Calculations on RaBaSe$_{2}$ [R-3m] with HSE06 yield a calculated smallest direct gap of 3.095 eV. With HSE06, we obtain for RbTaF$_{6}$ [Fm-3m] (under uniaxial strain of +1% in the [111] direction) a calculated smallest direct gap of 8.809 eV. With vdW-DF2, we obtain for Cs4ClBr3 [Pm-3m] a calculated smallest direct gap of 3.900 eV. Calculations on Cs$_{2}$Na$_{2}$TiTe$_{4}$ [C222] with HSE06 yield a calculated smallest direct gap of 2.294 eV. With BLYP, we obtain for GaAlN2 [P3m1] a calculated smallest direct gap of 3.019 eV. Calculations on MgHg$_{2}$Zn$_{3}$Te$_{6}$ [P3m1] (under uniaxial strain of -3.6% in the [0001] direction) with HSE06 yield a calculated smallest direct gap of 1.248 eV, an energy relative to the unstrained cell of 9.092 meV/atom and a uniaxial stress, positive in tension of -2.504 GPa. Calculations on Ba$_{2}$MgS$_{2}$Br$_{2}$ [I4/mmm] (+2% biaxial (100) strain at constant perpendicular cell length) with HSE06 yield a calculated smallest direct gap of 3.722 eV. Calculations on Al$_{5}$N$_{2}$PAs$_{2}$ [R3m] (external pressure of 2 GPa) with PBE0 yield a calculated smallest direct gap of 0.608 eV.